Q: What does PBEsol on HSE06 geometries give for Si-site Fe in alpha-quartz silicon(IV) oxide (charge -2, spin 2, about C2 symmetry, nucleus: Si with 4 O at 1.55 to 1.65 Å, 3.14 Å from the atom with the most spin, mean of 2 alike)?
A: The spin-up minus spin-down electron count in the atom's Voronoi cell is 0.012 electrons.

Q: What does RPBE-D3//r2SCAN+rVV10 give for HNMe2 adsorbed on hydroxylated monoclinic ZrO2(-111), with 4.5 bridging OH per nm² (molecular adsorbate, areal density 0.75 nm⁻²) (remark: not checked against measurements)?
A: The E_ad (negative values indicate attraction to the surface) is -1.24 eV.

Q: What does optB88-vdW//rev-vdW-DF2 give for the reaction Al(Me-amd)* → Al* + Me-amd* on Ru(10-11) (Me-amd: N,N'-dimethylacetamidinate) (remark: this method puts whole depositions too far uphill)?
A: The ΔE_rxn (species adsorbed separately) is -0.14 eV.

Q: What does HSE06-D3(BJ)//r2SCAN+rVV10 give for MoCl5 adsorbed on a full inhibitor layer of methanethiol (bound by MeSH + OH* → CH3S* + H2O; 4.5 per nm²), less one molecule per cell, on amorphous Al2O3 with 7.2 OH/nm² (1.11 nm² of surface per supercell) (remark: not checked against measurements; includes a rearrangement of the surface; one patch of a glass that a learned potential made; the slab has a lower form)?
A: The adsorption energy for molecular (undissociated) adsorption, negative if favourable is -1.95 eV.

Q: What does LAK + Landauer transport give for Al at the Σ13 (510)[001] symmetric tilt grain boundary in fcc Cu (substituting for Cu, 1.02 solute atoms per nm²) (remark: the same calculation in r2SCAN missed its lab check on pure metals' clean boundaries; may not be converged)?
A: The impurity-induced excess boundary resistance (resistance × area) is 0.006 fΩ m², the specific resistance is 0.121 fΩ m², the mean electron reflection probability is 12.0 % and the Landauer conductance divided by cross-sectional area is 0.9909 ×10¹⁵ S/m².

Q: What does r2SCAN on HSE06 geometries give for O on N's site next to interstitial H in Si2N2O (Cmc21) (charge -1, spin 1/2, about C1 symmetry, nucleus: Si with 1 O at 1.76 Å, 3 N at 1.77 to 1.82 Å and 1 Si at 2.48 Å, with the most spin) (remark: this charge is never the stable one)?
A: The spin-up minus spin-down electron count in the atom's Voronoi cell is 0.305 electrons.

Task: estimate the r²SCAN result for Co solute atom in the Σ7 (321)/[-111] symmetric tilt GB in face-centred cubic Rh (solute coverage of one atom per 0.81 nm²) (remark: not checked against measurements; the host has moments that may be an artifact).
Answer: free surface segregation energy E_seg (bulk Rh substitutional reference, most stable site on either fracture surface, exothermic negative) -0.41 eV

Q: What does r2SCAN+rVV10 give for the reaction O-H* + TiCl4 → O-TiCl3* + HCl on native copper oxide modeled as Cu2O(100) with 5.6 bridging OH nm⁻² (1.43 nm² of surface per supercell) (remark: not checked against measurements; other bonds change too)?
A: The reaction energy with the products still adsorbed, referenced to the separated reactants is -1.52 eV, the reaction energy between isolated reactants and isolated products is -0.84 eV and the by-product desorption energy is 0.68 eV.

Task: estimate the rev-vdW-DF2 result for CH3NCH* dissociation into CH3NC* and H* on the Si-terminated C49-TiSi2(021) surface (a < c < b).
Answer: C-H separation at the saddle point for the dissociating bond 1.59 angstrom, rigid-slab imaginary frequency at the first-order saddle point, given as a positive number 929 1/cm, transition-state net Bader charge of the adsorbate -2.01 e and ZPVE correction to the forward barrier height -0.17 eV

Q: What does HSE06 give for near-interface V_Ge in a SiO2/Si0.75Ge0.25(001) stack (Si0.75Ge0.25 strained to the Si lattice) (0.5 Å deep in Si0.75Ge0.25 from interface 1, site coordinated by 1 Ge and 3 Si) (remark: one site in one model; this method missed its lab check)?
A: The isotropic part of the 29Si hyperfine tensor at the atom with the largest spin, charge state -1 is -372.2 MHz.

Q: What does r2SCAN+rVV10 give for layered hexagonal (held flat) Al0.75Sc0.25N with B on 8.33% of the cation sites (clamped to the wurtzite phase's (0001) plane at +2% biaxial strain, one quasi-random Al32Sc12B4N48 cell)?
A: The effective coordination number of N is 3.4 and the average bond length of N is 1.858 angstrom.

Q: What does r2SCAN ΔSCF give for O-site C in hafnium zirconate (Pc) (polar orthorhombic phase, Hf and Zr in alternate (001) planes, charge +2, on the O site with 2 Hf at 2.12 to 2.24 Å and 2 Zr at 2.15 to 2.26 Å, atom: O with 1 C at 1.50 Å, 2 Zr at 2.14 to 2.35 Å and 1 Hf at 2.26 Å, 1.5 Å from the defect) (remark: such values missed their lab check)?
A: The ΔE_B(O 1s) relative to the same site in the perfect lattice is 1.96 eV, the O 1s core-level shift with respect to the site-averaged pristine bulk value is 1.74 eV, the O 1s initial-state CLS vs. the equivalent site in defect-free bulk is 1.95 eV and the final-state term of the O 1s CLS (referenced to the equivalent site in the defect-free bulk) is 0.01 eV.